First-principles data

At the HSE06-D3(BJ)//r2SCAN+rVV10 level, the reaction O-H* + O-InMe2* → (O)2InMe* + CH4 (later ligand exchange; following O-H* + InMe3 → O-InMe2* + CH4; the grafted In is bonded to two O of the surface) on hydroxylated monoclinic HfO2(001), with 7.6 bridging OH per nm² (1.06 nm² cell) shows an energy of the slab's lowest unoccupied state relative to the vacuum level after reaction and removal of any gas-phase product of -1.42 eV.
At the transition-state theory on HSE06-D3(BJ)//r2SCAN+rVV10 level, the reaction O-H* + O-SiMe(OMe)2* → (O)2SiMe(OMe)* + MeOH (later ligand exchange; following O-H* + SiMe(OMe)3 → O-SiMe(OMe)2* + MeOH; the grafted Si is bonded to one O of the surface) on a-SiO2 at a surface coverage of 4.1 OH/nm² (1.45 nm² cell) (remark: r2SCAN+rVV10 missed its lab check on barriers; one patch of a glass that a learned potential made) shows a decimal log of the per-second rate constant for surmounting the reaction barrier at 100 °C of -4.4, a decimal log of the per-second rate constant for surmounting the reaction barrier at 200 °C of -1.1, a decimal log of the per-second rate constant for surmounting the reaction barrier at 300 °C of 1.1 and a decimal log of the per-second rate constant for surmounting the reaction barrier at 400 °C of 2.6.